First-principles data

Formula	Case	Theory	Remark	Quadrupole coupling C_Q of ¹⁷O [MHz]
InGaZnO4 (amorphous, quench rate = 3 K/ps)	O atom (bonded to 3 Ga at 1.84 to 1.89 Å), quenched structure 7, no defects	LAK on r2SCAN geometries	such values missed their lab check; a learned potential made the glass	4.71